First-principles data

Q: What does HSE give for Nb on W's site beside C on S's site in free-standing monolayer 2H-WS2 (remark: not checked against measurements)?
A: The binding energy (positive if they attract) (between neutral defects) is 0.01 eV.

Q: What does r²SCAN give for Si on Mo's site paired with one Mo vacancy in MoSi2 in I4/mmm (remark: not checked against measurements; may not be converged with the cell's size)?
A: The binding energy (positive if they attract) (Mo vacancy and Si on Mo's site) is 0.41 eV.